amorphous WO3 with 4.1 OH per nm² (a model of tungsten's native oxide) versus amorphous HfO2 with 6.7 OH per nm², initial uptake of tetrakis(dimethylamido)hafnium after the inhibitor acetylacetone (enol) (100 Pa; a full layer wherever it stays), precursor at 10 Pa by transition-state theory on HSE06-D3(BJ)//r2SCAN+rVV10 (no better than guessing on published processes) (remark: r2SCAN+rVV10 missed its lab check on sticking probabilities; first steps on ideal surfaces, not a film's selectivity; one patch of a glass that a learned potential made; the limits are for a further step that takes 1 s or no time; this approach missed its lab check on selectivity; uptake on HfO2 may be too low; uptake on oxidised W is rough) => lower end of the estimated range of log10 of the oxidised W versus HfO2 uptake-rate ratio at 150 °C 14.8, lower end of the estimated range of log10 of the oxidised W versus HfO2 uptake-rate ratio at 250 °C 14.0, lower end of the estimated range of log10 of the oxidised W versus HfO2 uptake-rate ratio at 350 °C 13.4, upper bound on log10(rox-W/r_HfO2) at 150 °C 21.9, upper bound on log10(rox-W/r_HfO2) at 250 °C 22.4, upper bound on log10(rox-W/r_HfO2) at 350 °C 22.5